Relaxed structures from a DFT study of interstitial O near the interface of amorphous HfO2 on amorphous InGaZnO4

They can include metastable forms and reference structures, such as a clean host or a free molecule. Learned potentials proposed many of the starting structures, and made any amorphous part.

A periodic cell (Ga20Hf40In20O161Zn20, charge +1, net moment 1 μB), relaxed in r2SCAN:
261
Lattice="11 0 0 0 11 0 0 0 26.3517" pbc="T T T"
O 6.338 7.657 0.015
O 7.855 1.036 0.053
In 1.754 9.305 0.189
O 4.344 5.659 0.431
O 4.927 0.252 0.521
Ga 0.925 4.357 0.706
O 3.423 8.196 0.752
In 9.497 2.202 0.863
O 10.427 5.626 0.947
Zn 5.206 2.11 1.032
O 0.25 7.981 1.071
O 7.622 9.709 1.459
O 7.234 5.459 1.766
O 0.776 10.316 1.814
In 1.903 1.067 1.906
O 1.948 5.449 1.902
Zn 7.085 7.598 1.853
In 9.735 9.613 1.852
In 4.773 9.678 1.852
Zn 7.261 0.585 2.016
O 0.826 2.909 2.006
O 3.653 2.202 2.25
O 6.662 2.454 2.327
Ga 9.042 5.508 2.31
Ga 0.642 6.759 2.416
O 8.914 7.496 2.381
In 3.625 6.728 2.453
O 9.255 0.804 2.586
O 9.25 3.637 2.664
O 5.397 7.874 2.824
Zn 2.939 3.84 2.875
Zn 6.202 4.228 2.927
O 3.168 10.476 2.916
O 1.892 7.847 3.201
O 4.519 4.931 3.441
O 5.857 10.928 3.37
Ga 1.53 9.651 3.6
Zn 4.218 0.989 3.748
O 10.503 5.906 3.657
Zn 8.106 2.479 3.844
In 0.133 3.832 3.823
O 10.404 9.361 3.932
O 1.203 0.69 4.097
In 10.184 0.442 4.606
O 2.023 4.113 4.577
O 7.712 6.078 4.573
In 9.218 7.652 4.557
In 5.861 7.307 4.826
Ga 6.853 10.464 4.821
O 3.726 6.891 4.869
O 7.381 8.757 4.942
O 6.734 3.359 5.005
O 8.161 0.783 5.204
O 10.211 2.663 5.232
O 3.728 1.782 5.419
O 2.057 9.482 5.449
In 3.691 4.861 5.546
Ga 7.277 4.87 5.897
In 2.013 0.66 6.1
Zn 5.412 2.222 6.091
Ga 3.012 8.052 6.077
O 5.973 0.138 6.305
O 5.652 5.68 6.311
O 9.957 7.557 6.509
O 10.955 10.78 6.501
O 4.791 8.5 6.664
Zn 0.429 8.838 6.802
Ga 10.638 3.088 6.978
Ga 7.739 1.022 7.091
O 0.091 4.8 7.446
O 8.352 4.919 7.394
O 1.875 7.441 7.364
Ga 4.886 10.176 7.45
O 1.004 1.951 7.622
O 3.325 4.527 7.565
Ga 9.776 6.126 7.607
O 6.47 2.295 7.694
O 3.147 10.735 7.7
O 9.193 2.195 7.782
Zn 5.536 7 7.758
O 8.455 10.614 8.038
Zn 1.773 5.628 8.084
In 10.395 0.409 8.448
O 7.197 7.292 8.682
O 0.606 9.544 8.832
In 7.799 3.495 8.935
O 5.755 10.433 9.019
Zn 2.023 2.282 9.183
Ga 4.208 4.54 9.271
O 4.512 6.453 9.273
O 10.261 6.7 9.344
In 7.561 9.215 9.253
Ga 2.39 10.008 9.255
Zn 5.497 1.399 9.446
O 3.936 2.681 9.55
O 6.1 4.488 10.015
O 3.65 8.909 9.998
O 2.404 5.397 10.104
Ga 10.899 8.359 10.086
O 2.153 0.472 10.289
O 7.175 1.967 10.272
O 10.094 0.935 10.414
Ga 3.153 7.146 10.55
O 9.031 3.979 10.586
In 6.336 6.608 10.56
O 9.269 9.059 10.6
Ga 9.638 5.703 10.787
O 1.34 2.758 10.959
O 1.397 7.906 11.076
O 6.486 8.785 11.082
Ga 4.913 9.84 11.117
O 5.06 0.667 11.307
In 8.307 0.649 11.36
Zn 0.649 0.599 11.566
In 3.391 1.837 11.582
Ga 1.707 4.415 11.64
O 8.185 6.443 11.619
Zn 6.76 3.334 11.707
O 0.005 5.22 11.91
O 4.546 6.748 11.885
O 3.497 3.917 12.139
In 9.873 3.221 12.438
In 8.578 8.445 12.551
O 0.274 9.933 12.557
O 4.223 9.403 12.788
O 7.93 2.161 12.884
Ga 4.466 5.224 12.885
Ga 1.052 8.311 12.966
O 8.068 10.498 13.024
O 6.191 4.525 13.145
O 10.771 1.539 13.192
O 2.638 0.992 13.322
O 2.008 6.673 13.444
O 10.383 7.474 13.363
Zn 5.51 8.237 13.487
O 1.167 3.901 13.584
Zn 7.766 5.787 13.715
O 7.212 7.615 13.841
Zn 10.268 10.702 13.949
O 9.382 4.588 13.981
Hf 0.216 5.709 14.127
Zn 3.27 10.303 14.157
Hf 1.424 2.106 14.453
Hf 7.423 0.953 14.617
O 4.255 5.496 14.716
O 1.843 8.836 14.738
O 5.657 2.239 15.047
Hf 2.982 7.107 15.265
O 4.702 8.192 15.321
Hf 5.674 4.217 15.38
O 8.971 10.866 15.388
O 0.67 0.296 15.518
O 8.431 2.34 15.717
O 7.34 5.193 15.683
O 6.091 10.809 15.713
O 2.878 2.602 15.827
O 1.638 5.628 15.827
O 0.089 2.781 15.918
O 10.19 5.997 15.913
O 3.353 10.709 16.062
Hf 9.185 4.248 16.192
Hf 4.52 1.246 16.499
Hf 10.006 1.14 16.57
Hf 1.294 9.703 16.702
Hf 5.826 9.024 16.765
O 7.497 8.019 16.921
O 2.392 7.823 17.131
O 10.795 8.236 17.13
O 5.377 4.256 17.318
Hf 0.594 6.387 17.443
Hf 1.756 3.331 17.457
O 10.873 4.311 17.651
O 10.456 10.576 17.825
O 5.075 7.377 17.909
O 5.844 1.436 18.021
O 8.298 4.593 17.966
Hf 6.74 6.088 18.119
Hf 9.025 8.727 18.125
O 3.463 2.249 18.24
O 9.321 1.971 18.296
O 2.236 10.213 18.346
O 2.102 5.116 18.547
O 5.09 9.888 18.524
O 1.019 1.929 18.609
O 7.941 10.373 18.555
Hf 3.541 8.46 19.008
Hf 5.215 3.184 19.112
O 8.1 7.154 19.187
Hf 9.803 3.776 19.303
O 10.57 6.084 19.321
Hf 9.639 0.416 19.624
Hf 2.54 0.81 19.634
Hf 6.292 0.211 19.737
O 5.845 5.26 19.691
O 1.656 7.729 19.674
O 9.949 8.854 19.976
O 6.825 2.474 20.154
O 4.541 1.234 20.35
Hf 1.37 5.726 20.365
O 0.482 0.141 20.585
O 8.623 4.766 20.57
O 2.985 9.898 20.604
O 4.131 3.802 20.724
O 0.426 3.986 20.707
O 4.271 7.57 20.677
O 9.659 2.189 20.769
O 8.092 0.144 20.913
Hf 9.24 6.688 20.905
Hf 0.778 9.093 21
O 2.251 1.952 21.342
Hf 4.659 5.662 21.522
O 5.969 9.895 21.451
Hf 7.494 3.52 21.724
O 0.147 6.977 21.75
Hf 0.367 2.201 21.843
O 7.843 7.778 21.863
O 2.547 5.918 21.969
Hf 4.099 2.266 22.256
O 6.472 5.192 22.312
Hf 4.138 9.22 22.254
Hf 7.894 9.744 22.367
O 10.066 9.523 22.535
O 2.048 8.652 22.559
O 4.026 0.197 22.834
O 6.115 2.386 22.852
O 8.928 5.663 22.896
O 4.104 4.236 23.114
O 5.1 7.409 23.19
O 8.623 2.912 23.285
O 0.641 0.787 23.427
Hf 1.506 6.938 23.428
O 0.344 3.359 23.501
Hf 7.218 6.715 23.577
O 8.527 0.072 24.003
O 7.34 8.73 24.118
O 3.257 2.115 24.267
Hf 9.668 4.393 24.338
Hf 10.443 10.394 24.317
O 3.745 9.259 24.526
O 6.103 0.265 24.599
Hf 7.201 2.02 24.599
O 0.079 5.993 24.601
O 2.932 6.285 24.701
O 0.624 8.585 24.843
Hf 4.086 0.235 24.888
O 5.748 5.634 24.93
Hf 1.167 2.061 24.998
Hf 4.019 4.226 25.051
O 8.465 6.271 25.307
Hf 4.49 7.413 25.294
O 5.55 2.962 25.66
O 8.242 3.565 25.675
Hf 7.441 10.073 25.706
O 10.713 0.846 25.864
O 10.756 3.385 25.939
Hf 10.165 7.254 25.863
O 9.385 9.246 25.895
O 2.279 3.661 25.991
O 2.291 0.398 26.068
Zn 7.03 4.973 26.265
O 5.722 8.986 26.271

A periodic cell (Ga20Hf40In20O161Zn20, charge +1, net moment 1 μB), relaxed in r2SCAN:
261
Lattice="11 0 0 0 11 0 0 0 26.3517" pbc="T T T"
O 7.908 1.114 0.043
In 1.702 9.371 0.186
O 5.251 10.982 0.439
O 4.197 5.599 0.513
O 5.775 7.841 0.593
Ga 0.871 4.354 0.688
O 3.329 8.239 0.756
In 9.595 2.122 0.919
O 10.397 5.633 0.941
Zn 5.265 1.975 0.991
O 0.197 7.999 1.087
O 7.581 9.687 1.419
O 7.222 5.435 1.809
O 0.75 10.317 1.837
In 1.904 1.046 1.915
O 1.9 5.403 1.925
In 4.784 9.57 1.867
In 9.699 9.582 1.862
Zn 7.261 0.539 2.015
O 0.768 2.853 1.961
Zn 7.058 7.559 2.008
O 3.692 2.136 2.187
Ga 9.035 5.478 2.321
O 6.633 2.387 2.357
Ga 0.606 6.745 2.402
O 8.89 7.481 2.423
In 3.584 6.68 2.522
O 9.252 0.75 2.607
O 9.241 3.599 2.659
Zn 2.975 3.781 2.836
Zn 6.187 4.17 2.93
O 3.178 10.444 2.888
O 5.321 7.827 2.994
O 1.864 7.81 3.213
O 5.858 10.867 3.378
O 4.508 4.87 3.469
Ga 1.534 9.626 3.6
Zn 4.235 0.945 3.735
O 10.486 5.871 3.656
Zn 8.105 2.438 3.85
In 0.133 3.8 3.807
O 10.393 9.331 3.943
O 1.213 0.658 4.104
O 2.032 4.001 4.536
In 10.189 0.403 4.62
O 7.697 6.058 4.618
In 9.206 7.626 4.589
Ga 6.851 10.424 4.833
O 3.66 6.791 4.941
In 5.83 7.264 4.934
O 6.743 3.32 5.008
O 7.371 8.718 4.982
O 8.16 0.745 5.213
O 10.209 2.633 5.223
O 3.74 1.758 5.401
O 2.066 9.448 5.448
In 3.663 4.764 5.567
Ga 7.272 4.826 5.914
In 2.024 0.632 6.1
Zn 5.426 2.177 6.082
Ga 2.979 8.001 6.106
O 5.966 0.1 6.313
O 5.635 5.604 6.357
O 9.954 7.535 6.53
O 10.963 10.755 6.511
O 4.774 8.447 6.683
Zn 0.417 8.822 6.823
Ga 10.639 3.063 6.968
Ga 7.744 0.993 7.096
O 0.089 4.776 7.437
O 8.351 4.892 7.409
O 1.851 7.438 7.42
Ga 4.882 10.133 7.454
O 1.009 1.931 7.614
O 3.288 4.489 7.591
Ga 9.774 6.097 7.617
O 6.473 2.265 7.692
O 3.147 10.704 7.701
O 9.196 2.172 7.78
Zn 5.528 6.946 7.787
O 8.459 10.59 8.049
Zn 1.755 5.615 8.115
In 10.398 0.395 8.456
O 7.19 7.262 8.696
O 0.597 9.537 8.847
In 7.797 3.471 8.939
O 5.754 10.402 9.021
Zn 2.027 2.268 9.175
Ga 4.196 4.514 9.289
O 4.497 6.422 9.293
In 7.56 9.188 9.257
Ga 2.386 9.986 9.261
Zn 5.5 1.37 9.44
O 10.26 6.68 9.351
O 3.942 2.654 9.549
O 6.096 4.469 10.026
O 3.648 8.888 10
O 2.388 5.383 10.12
Ga 10.894 8.344 10.092
O 2.157 0.458 10.285
O 7.169 1.95 10.27
O 10.09 0.933 10.417
O 9.021 3.969 10.59
In 6.329 6.588 10.581
Ga 3.143 7.13 10.565
O 9.264 9.043 10.604
Ga 9.632 5.692 10.795
O 1.35 2.74 10.955
O 1.393 7.9 11.081
O 6.484 8.765 11.089
Ga 4.912 9.82 11.118
O 5.066 0.645 11.306
In 8.302 0.639 11.356
Zn 0.652 0.611 11.563
In 3.399 1.821 11.574
O 8.181 6.432 11.631
Zn 6.746 3.329 11.706
Ga 1.703 4.394 11.65
O 10.997 5.203 11.915
O 4.539 6.739 11.897
O 3.51 3.905 12.125
In 9.848 3.22 12.446
In 8.573 8.441 12.556
O 0.273 9.94 12.551
O 4.216 9.392 12.789
O 7.915 2.158 12.878
Ga 4.46 5.213 12.894
Ga 1.05 8.318 12.968
O 8.061 10.495 13.021
O 10.771 1.552 13.193
O 6.19 4.525 13.153
O 2.641 0.996 13.316
O 2.007 6.681 13.447
O 10.383 7.473 13.359
Zn 5.507 8.233 13.496
O 1.191 3.911 13.583
Zn 7.767 5.786 13.718
O 7.21 7.615 13.85
Zn 10.263 10.71 13.937
O 9.386 4.59 13.988
Hf 0.219 5.71 14.126
Zn 3.27 10.307 14.15
Hf 1.433 2.112 14.45
Hf 7.415 0.965 14.613
O 4.254 5.504 14.721
O 1.84 8.845 14.735
O 5.651 2.258 15.061
Hf 2.981 7.12 15.267
O 4.704 8.201 15.332
Hf 5.677 4.235 15.394
O 8.964 10.879 15.374
O 0.67 0.314 15.496
O 8.429 2.357 15.697
O 7.35 5.2 15.682
O 6.079 10.823 15.706
O 2.882 2.614 15.825
O 1.643 5.637 15.831
O 0.094 2.807 15.91
O 10.192 6.008 15.911
O 3.334 10.725 16.05
Hf 9.187 4.26 16.201
Hf 10.006 1.162 16.542
Hf 4.514 1.254 16.5
Hf 1.301 9.73 16.694
Hf 5.841 9.039 16.765
O 7.503 8.014 16.92
O 2.395 7.844 17.131
O 10.798 8.256 17.122
O 5.383 4.323 17.334
Hf 0.591 6.409 17.439
Hf 1.76 3.357 17.45
O 10.878 4.334 17.656
O 10.479 10.602 17.789
O 5.087 7.413 17.93
O 5.852 1.491 18.006
O 8.303 4.615 17.98
Hf 6.749 6.115 18.134
Hf 9.029 8.745 18.116
O 3.467 2.283 18.237
O 9.328 1.995 18.262
O 2.243 10.242 18.341
O 2.109 5.143 18.546
O 5.081 9.942 18.489
O 7.937 10.387 18.507
O 1.025 1.957 18.606
Hf 3.545 8.501 18.999
Hf 5.209 3.232 19.113
O 8.125 7.178 19.188
Hf 9.814 3.789 19.304
O 10.581 6.133 19.32
Hf 9.69 0.434 19.586
Hf 2.55 0.839 19.632
Hf 6.307 0.268 19.698
O 5.877 5.295 19.728
O 1.668 7.772 19.681
O 9.945 8.954 19.974
O 6.83 2.545 20.134
O 4.553 1.281 20.347
Hf 1.378 5.764 20.356
O 0.53 0.168 20.571
O 8.665 4.792 20.602
O 3.007 9.93 20.601
O 9.735 2.189 20.709
O 4.147 3.849 20.744
O 0.431 4.033 20.718
O 4.281 7.615 20.675
O 8.104 0.238 20.839
Hf 9.24 6.714 20.921
Hf 0.806 9.136 21.011
O 2.263 1.993 21.335
O 5.991 9.942 21.397
Hf 4.655 5.724 21.556
Hf 7.433 3.617 21.709
O 0.147 7.026 21.747
Hf 0.381 2.238 21.84
O 7.817 7.814 21.809
O 2.544 5.956 21.967
Hf 4.183 9.239 22.234
Hf 7.968 9.787 22.244
Hf 4.099 2.313 22.254
O 6.459 5.271 22.366
O 10.111 9.577 22.508
O 2.085 8.687 22.577
O 4.033 0.215 22.838
O 6.117 2.445 22.844
O 8.897 5.769 22.94
O 4.107 4.27 23.142
O 8.665 2.954 23.166
O 5.091 7.435 23.175
O 0.643 0.824 23.427
Hf 1.486 6.973 23.424
O 0.364 3.397 23.503
Hf 7.169 6.854 23.61
O 8.563 0.205 23.976
O 7.485 8.892 23.975
O 3.232 2.135 24.245
Hf 9.664 4.422 24.277
Hf 10.419 10.442 24.315
O 6.138 0.319 24.514
Hf 7.272 2.055 24.529
O 0.044 6.032 24.601
O 3.845 9.29 24.591
O 2.882 6.29 24.689
O 0.612 8.622 24.838
Hf 4.144 0.267 24.865
Hf 1.186 2.085 24.986
O 5.676 5.714 25.048
Hf 4.022 4.211 25.081
O 8.386 6.449 25.363
Hf 4.385 7.413 25.366
O 8.149 3.702 25.5
O 5.49 2.869 25.647
O 6.337 8.301 25.691
Hf 7.396 10.142 25.674
O 10.825 0.812 25.899
O 10.687 3.37 25.921
Hf 10.135 7.308 25.852
O 9.372 9.326 25.888
O 2.24 3.686 25.979
O 2.414 0.432 26.132
Zn 7.061 5.098 26.273

A periodic cell (Ga20Hf40In20O161Zn20, charge +2), relaxed in r2SCAN:
261
Lattice="11 0 0 0 11 0 0 0 26.3517" pbc="T T T"
O 7.763 1.063 0.108
O 6.027 8.412 0.144
In 1.66 9.309 0.261
O 5.176 0.083 0.434
O 4.396 5.734 0.43
O 3.411 8.283 0.649
Ga 0.92 4.335 0.747
In 9.509 2.217 0.851
Zn 5.235 2.039 0.964
O 10.399 5.589 0.988
O 0.131 7.991 1.151
Zn 7.016 7.602 1.639
O 7.574 9.766 1.581
O 7.203 5.484 1.694
In 4.815 9.579 1.811
In 1.89 1.063 1.899
O 0.768 10.312 1.909
O 0.752 2.856 1.995
O 1.866 5.399 1.994
In 9.698 9.592 2.02
Zn 7.255 0.617 2.055
O 3.671 2.176 2.175
In 3.649 6.628 2.21
O 6.621 2.442 2.349
Ga 8.988 5.541 2.346
O 8.77 7.496 2.422
Ga 0.65 6.792 2.498
O 9.229 0.861 2.642
O 9.214 3.677 2.677
O 5.356 7.779 2.801
Zn 2.98 3.791 2.91
Zn 6.204 4.243 2.876
O 3.236 10.489 2.858
O 1.99 7.866 3.116
O 5.882 10.917 3.384
O 4.532 4.904 3.467
Ga 1.662 9.656 3.604
Zn 4.253 0.989 3.714
O 10.473 5.953 3.691
In 0.111 3.853 3.807
Zn 8.152 2.46 3.878
O 10.314 9.323 4.03
O 1.234 0.653 4.12
O 7.673 5.98 4.535
In 10.206 0.421 4.644
O 2.007 4.011 4.582
In 9.11 7.624 4.61
In 5.774 7.187 4.768
Ga 6.833 10.397 4.854
O 3.658 6.822 4.959
O 7.264 8.664 5.011
O 6.774 3.264 5.054
O 8.168 0.69 5.245
O 10.19 2.656 5.213
O 3.746 1.773 5.393
O 2.091 9.461 5.453
In 3.647 4.81 5.577
Ga 7.263 4.812 5.901
In 2.037 0.654 6.111
Zn 5.43 2.17 6.087
Ga 2.994 8.016 6.142
O 5.964 0.09 6.343
O 5.638 5.608 6.327
O 9.9 7.549 6.543
O 10.978 10.765 6.529
O 4.752 8.463 6.741
Zn 0.389 8.823 6.801
Ga 10.623 3.08 6.963
Ga 7.733 0.979 7.101
O 8.331 4.894 7.406
O 1.813 7.454 7.416
O 0.063 4.79 7.451
Ga 4.872 10.136 7.489
O 0.996 1.955 7.614
O 3.275 4.516 7.603
Ga 9.743 6.111 7.629
O 6.444 2.236 7.737
Zn 5.552 6.956 7.749
O 3.149 10.752 7.728
O 9.179 2.178 7.773
Zn 1.732 5.631 8.108
O 8.454 10.601 8.088
In 10.397 0.411 8.461
O 7.208 7.253 8.693
In 7.797 3.47 8.938
O 0.581 9.549 8.856
O 5.743 10.404 9.076
Zn 2.012 2.293 9.172
Ga 4.19 4.535 9.287
O 4.521 6.442 9.297
In 7.583 9.17 9.263
Ga 2.359 10.011 9.259
Zn 5.502 1.415 9.438
O 10.248 6.688 9.363
O 3.93 2.671 9.555
O 6.093 4.465 10.026
O 3.626 8.904 9.986
O 2.394 5.412 10.122
Ga 10.892 8.347 10.096
O 2.139 0.475 10.298
O 7.17 1.948 10.29
O 10.095 0.961 10.421
O 8.994 3.978 10.609
In 6.339 6.576 10.564
Ga 3.146 7.149 10.552
O 9.266 9.054 10.621
Ga 9.62 5.699 10.805
O 1.348 2.772 10.953
Ga 4.939 9.85 11.011
O 1.393 7.912 11.09
O 6.477 8.749 11.096
O 5.046 0.681 11.28
In 8.321 0.639 11.369
Zn 0.641 0.593 11.572
In 3.368 1.85 11.578
Ga 1.702 4.427 11.65
O 8.176 6.446 11.647
Zn 6.773 3.344 11.715
O 10.991 5.212 11.919
O 4.546 6.786 11.924
O 3.505 3.935 12.124
In 9.865 3.221 12.447
In 8.589 8.45 12.576
O 0.245 9.933 12.562
O 4.292 9.512 12.751
O 7.929 2.162 12.889
Ga 4.466 5.231 12.895
Ga 1.039 8.317 12.971
O 8.047 10.495 13.029
O 6.194 4.542 13.148
O 10.773 1.543 13.193
O 2.638 0.999 13.32
O 2.005 6.676 13.445
O 10.379 7.473 13.376
Zn 5.508 8.242 13.384
O 1.177 3.907 13.585
Zn 7.759 5.799 13.727
O 7.195 7.634 13.857
O 9.377 4.59 13.99
Zn 10.271 10.712 13.968
Hf 0.213 5.708 14.132
Zn 3.266 10.305 14.143
Hf 1.422 2.112 14.457
Hf 7.42 0.964 14.618
O 4.245 5.488 14.725
O 1.858 8.852 14.712
O 5.652 2.247 15.043
O 4.712 8.201 15.224
Hf 2.984 7.107 15.253
Hf 5.674 4.222 15.388
O 8.966 10.876 15.393
O 0.667 0.306 15.514
O 8.423 2.351 15.723
O 7.337 5.213 15.692
O 6.083 10.824 15.706
O 2.875 2.601 15.83
O 1.636 5.637 15.825
O 0.086 2.788 15.919
O 10.186 6.011 15.911
O 3.358 10.703 16.05
Hf 9.184 4.257 16.191
Hf 4.51 1.253 16.49
Hf 10 1.151 16.578
Hf 5.823 9.024 16.712
Hf 1.297 9.723 16.698
O 7.504 8.055 16.908
O 2.394 7.847 17.11
O 10.797 8.256 17.113
O 5.373 4.253 17.319
Hf 0.589 6.406 17.435
Hf 1.758 3.349 17.457
O 10.874 4.328 17.641
O 5.056 7.383 17.829
O 10.466 10.595 17.829
O 5.825 1.44 18.017
O 8.299 4.609 17.963
Hf 6.754 6.091 18.112
Hf 9.034 8.755 18.118
O 3.461 2.265 18.244
O 9.327 1.982 18.303
O 2.245 10.247 18.332
O 2.108 5.134 18.538
O 5.107 9.881 18.492
O 1.023 1.967 18.633
O 7.958 10.405 18.562
Hf 3.527 8.482 18.971
Hf 5.201 3.202 19.127
O 8.106 7.175 19.172
Hf 9.816 3.787 19.299
O 10.58 6.103 19.309
Hf 9.631 0.422 19.641
Hf 6.292 0.222 19.728
Hf 2.546 0.831 19.65
O 5.839 5.283 19.672
O 1.651 7.753 19.656
O 9.971 8.885 19.965
O 6.828 2.477 20.127
O 4.544 1.246 20.349
Hf 1.382 5.748 20.352
O 8.627 4.784 20.548
O 0.485 0.168 20.597
O 4.253 7.574 20.613
O 2.968 9.899 20.595
O 0.429 4.01 20.7
O 9.646 2.211 20.773
O 4.16 3.813 20.77
O 8.073 0.163 20.931
Hf 9.262 6.713 20.888
Hf 0.792 9.108 21.008
O 2.268 1.984 21.349
O 5.95 9.901 21.409
Hf 4.678 5.708 21.556
Hf 7.525 3.499 21.692
O 0.169 7.022 21.733
Hf 0.378 2.211 21.825
O 7.894 7.832 21.853
O 2.55 5.913 21.968
Hf 4.168 9.198 22.219
Hf 4.108 2.319 22.294
O 6.522 5.183 22.276
Hf 7.854 9.777 22.405
O 10.03 9.573 22.548
O 2.051 8.688 22.605
O 4.003 0.205 22.809
O 6.136 2.405 22.849
O 8.981 5.675 22.841
O 5.049 7.321 23.044
O 4.153 4.282 23.195
O 8.649 2.898 23.269
O 0.642 0.806 23.424
Hf 1.544 6.937 23.416
O 0.373 3.365 23.479
Hf 7.24 6.713 23.516
O 8.476 0.061 24.055
O 7.05 8.766 24.062
O 3.252 2.107 24.267
Hf 9.675 4.381 24.311
Hf 10.438 10.46 24.306
O 6.068 0.324 24.544
O 3.955 9.246 24.468
Hf 7.23 2.018 24.584
O 0.152 5.934 24.569
O 2.963 6.34 24.701
Hf 4.066 0.222 24.84
O 5.897 5.841 24.886
O 0.508 8.622 24.92
Hf 1.199 2.127 24.976
Hf 4.023 4.367 25.161
O 8.519 6.19 25.241
Hf 4.584 7.44 25.296
O 5.583 3.071 25.692
O 8.268 3.536 25.668
O 8.876 8.671 25.813
Hf 7.207 10.055 25.774
O 10.769 0.959 25.87
O 10.776 3.449 25.912
Hf 10.224 7.087 25.891
O 2.307 3.677 26.027
O 2.343 0.36 26.101
Zn 6.962 4.906 26.224
O 9.528 9.932 26.209
